Calculations on Pt3Sn4 (space group C2/m) with HISS yield an average DOS within approximately ±0.2 eV of the Fermi level of 0.240 states/eV per atom.
Calculations on the (110) NiAl4 surface (space group I4/mmm) (t_film = 3.9 Å) with optB86b-vdW yield an average DOS within approximately ±0.2 eV of the Fermi level of 0.549 states/eV per atom.
With r2SCAN+SOC, we obtain for Ag3Te2 (space group P-421m) an average DOS within approximately ±0.2 eV of the Fermi level of 0.694 states/eV per atom.
Calculations on the (110) Fr3Bi surface (space group Fm-3m) (t_film = 6.6 Å) with DFT (PBEsol) (remark: doubtful) yield an average DOS within approximately ±0.2 eV of the Fermi level of 0.801 states/eV per atom.
With DFT (r2SCAN), we obtain for the (010) ScZr4In surface (space group Cmmm) (t_film = 14.1 Å) an average DOS within approximately ±0.2 eV of the Fermi level of 1.497 states/eV per atom.
Calculations on the (010) Sc5GeS5 surface (space group C2/m) (t_film = 7.8 Å) with DFT (r2SCAN) yield an average DOS within approximately ±0.2 eV of the Fermi level of 0.316 states/eV per atom.
Calculations on the (010) Zr3TiVN5 surface (space group Imm2) (t_film = 4.4 Å) with DFT (r2SCAN) (remark: not the ground state) yield an average DOS within approximately ±0.2 eV of the Fermi level of 0.531 states/eV per atom, a near-E_F spin polarization of 14.86 % and a maximum local spin moment of 1.873 μB.
With DFT (r2SCAN), we obtain for the (101) V5MnFe4 surface (space group P4/mmm) (t_film = 11.1 Å) (remark: doubtful: this method may have relaxed the cell to another structure than the given one) an average DOS within approximately ±0.2 eV of the Fermi level of 0.767 states/eV per atom, a near-E_F spin polarization of -12.55 % and a maximum local spin moment of 3.790 μB.
With rVV10, we obtain for the (110) surface of W5As4 (space group I4/m) (20.3 Å film) an average DOS within approximately ±0.2 eV of the Fermi level of 0.477 states/eV per atom.
With DFT (PBEsol), we obtain for a (110) thin film of Cu4Al (around 12 Å thick, {210} surface in the parent cubic setting, substitutional Ni on the outermost Cu sites) an average DOS within approximately ±0.2 eV of the Fermi level of 0.433 states/eV per atom.
Calculations on the (110) ScHfZnIn surface (space group P4mm) (t_film = 6.7 Å) with optB88-vdW yield an average DOS within approximately ±0.2 eV of the Fermi level of 1.036 states/eV per atom.
With DFT (r2SCAN), we obtain for the (001) Mg5Rh6Cu surface (space group Immm) (t_film = 13.0 Å) an average DOS within approximately ±0.2 eV of the Fermi level of 0.990 states/eV per atom.
With TM, we obtain for the (11-20) SrAu2AgAl2 surface (space group P-3m1) (t_film = 8.8 Å) an average DOS within approximately ±0.2 eV of the Fermi level of 0.502 states/eV per atom.
Calculations on the (10-10) ScAuSn surface (space group P63mc) (t_film = 3.9 Å) with r2SCAN+D3(BJ)-ATM yield an average DOS within approximately ±0.2 eV of the Fermi level of 1.013 states/eV per atom.
With DFT (r2SCAN), we obtain for the (101) TaCu5 surface (space group P4/mmm) (t_film = 5.2 Å) an average DOS within approximately ±0.2 eV of the Fermi level of 0.699 states/eV per atom.
Calculations on the (10-10) MgAu2Ga surface (space group P63/mmc) (t_film = 7.6 Å) with r2SCAN+SOC (remark: doubtful) yield an average DOS within approximately ±0.2 eV of the Fermi level of 0.326 states/eV per atom.
Calculations on the (110) surface of MoCo3Al2 (space group P4/mmm) (5.8 Å film) with DFT (PBEsol) yield an average DOS within approximately ±0.2 eV of the Fermi level of 1.014 states/eV per atom.
Calculations on the (110) Rh4Al surface (space group I4/m) (t_film = 4.2 Å) with DFT (r2SCAN) yield an average DOS within approximately ±0.2 eV of the Fermi level of 1.379 states/eV per atom.
With hybrid DFT (HSE06), we obtain for the (110) Sc4PdAg3 surface (space group P4/mmm) (t_film = 11.8 Å) (remark: doubtful: the k-mesh, or the interpolation on it, may be too coarse) an average DOS within approximately ±0.2 eV of the Fermi level of 0.629 states/eV per atom.
Calculations on the (110) cubic UNi2Sn surface (t_film = 4.5 Å) with DFT (PBEsol) yield an average DOS within approximately ±0.2 eV of the Fermi level of 1.926 states/eV per atom, a near-E_F spin polarization of 58.24 % and a maximum local spin moment of 1.608 μB.
Calculations on the (0001) surface plane of americium(III) chloride (AmCl3) (space group P63/m) (t_film = 8.2 Å) with GAM (remark: doubtful) yield an average DOS within approximately ±0.2 eV of the Fermi level of 1.511 states/eV per atom and a near-E_F spin polarization of 100 %.
With r2SCAN+SOC, we obtain for the (101) Hf5Ru4Zn surface (space group P4/mmm) (t_film = 12.6 Å) (remark: doubtful) an average DOS within approximately ±0.2 eV of the Fermi level of 0.477 states/eV per atom.
Calculations on the (0001) Ni3Fe surface (space group P63/mmc) (t_film = 4.0 Å) with DFT (PBEsol) yield an average DOS within approximately ±0.2 eV of the Fermi level of 1.160 states/eV per atom, a near-E_F spin polarization of -74.23 % and a maximum local spin moment of 2.878 μB.
With HSEsol+SOC, we obtain for a (101) thin film of BaMg (about 12 Å thick, with strontium in place of the outermost barium) an average DOS within approximately ±0.2 eV of the Fermi level of 0.727 states/eV per atom.
With WC, we obtain for the (001) CaGa2Al surface (space group Pnma) (t_film = 16.7 Å) an average DOS within approximately ±0.2 eV of the Fermi level of 0.287 states/eV per atom.
With DFT (PBEsol), we obtain for the (110) Co2PtPd surface (space group P4/mmm) (t_film = 3.7 Å) an average DOS within approximately ±0.2 eV of the Fermi level of 1.536 states/eV per atom, a near-E_F spin polarization of -75.01 % and a maximum local spin moment of 2.057 μB.
With r2SCAN+rVV10, we obtain for the (010) surface of MgSc5N6 (space group C2/m) (4.7 Å film) an average DOS within approximately ±0.2 eV of the Fermi level of 0.425 states/eV per atom.
Calculations on the (100) Sc6RuCo surface (space group I4/mmm) (t_film = 11.1 Å) with AM05 yield an average DOS within approximately ±0.2 eV of the Fermi level of 1.449 states/eV per atom, a near-E_F spin polarization of 4.68 % and a maximum local spin moment of 0.234 μB.
With PBEsol+D3(BJ), we obtain for a (100) film of BaIn3Bi (about 7 Å thick) (remark: doubtful) an average DOS within approximately ±0.2 eV of the Fermi level of 0.506 states/eV per atom.
With WC, we obtain for the (101) MgSc4Zr surface (space group P4/mmm) (t_film = 12.4 Å) an average DOS within approximately ±0.2 eV of the Fermi level of 1.625 states/eV per atom.
Calculations on the (10-10) MnAl6Si2 surface (space group P-62m) (t_film = 17.7 Å) with HSE12s yield an average DOS within approximately ±0.2 eV of the Fermi level of 0.242 states/eV per atom.
Calculations on the (10-10) Sc3Ir2In3 surface (space group P-62m) (t_film = 12.8 Å) with BEEF-vdW (remark: doubtful) yield an average DOS within approximately ±0.2 eV of the Fermi level of 0.684 states/eV per atom.